First-principles data

clean wurtzite ZnO(10$\bar{1}$0), surface Zn atom (bonded to 3 O, and to Cl of the adsorbate; 0.1 Å below the adsorbate-free surface's top heavy atom) beside the adsorbed product of the step Si2Cl6 → SiCl3* + SiCl3* (SiCl3 = trichlorosilyl), coverage 0.75 per nm² / r²SCAN ΔSCF on r²SCAN+rVV10 geometries (remark: its lab check passed, but had no case like this; its calibration, in a metal, may not carry over; the product may have lower forms) / binding energy E$_b$ of the zinc 2p3/2 level with respect to the vacuum level of the surface without adsorbates (calibrated to one measured line): 1026.38 eV